DFT results

r²SCAN+rVV10 predicts that the (0 4 1) surface plane of orthorhombic C7Sc5W2 (Cmmm, #65) has an E_surf of 1.83 J/m2.

DFT (PBEsol) gives the (1 1 2) surface plane of orthorhombic PdSiZr (Pnma, #62) an E_surf of 2.18 J/m2.

DFT (r2SCAN) predicts that the (010) surface of Ag2HgSiSeS3 (Cm) has an E_surf of 0.34 J/m2.

DFT (r2SCAN) gives the (101) surface of scheelite-type BaWO4 (I41/a) an E_surf of 0.54 J/m2.

DFT (r2SCAN) predicts that the (101) surface of TiW7 (P4/mmm) has an E_surf of 3.74 J/m2.

DFT (r2SCAN) gives the (1 0 -2) surface plane of monoclinic F5GaMn (C2/c, #15) an E_surf of 0.47 J/m2.

r²SCAN+U+rVV10 gives the (1 0 1) surface plane of cubic Ca6MoO8 (Fm-3m, #225) an E_surf of 1.54 J/m2.

DFT (r2SCAN) gives the (1 0 2) surface plane of monoclinic B4Ce2Ir3Ru3 (P2/m, #10) an E_surf of 2.47 J/m2.